With ωB97M-V//r2SCAN+rVV10, we obtain for the reaction O-H* + HfCl4 → O-HfCl3* + HCl at a full inhibitor layer of aniline (bound by aniline → C6H6N* + H*; 1.4 per nm²) on dried non-crystalline SiO2 featuring exposed, strained Si sites and free OH groups at an areal density of 1.4 nm⁻² (simulation cell cross-section 1.45 nm²) (remark: not checked against measurements; one patch of a glass that a learned potential made; the slab has a lower form) a transition-state energy (relative to the separated reactants) of -0.65 eV, an activation barrier (from the adsorbed state) of 0.72 eV, a shift of the transition-state energy by the inhibitor (inhibited less uninhibited surface, each at its best site) of -0.37 eV, a reaction energy (from the separated reactants to the adsorbed products) of -1.17 eV and a reaction energy (from the separated reactants to the separated products) of -0.64 eV.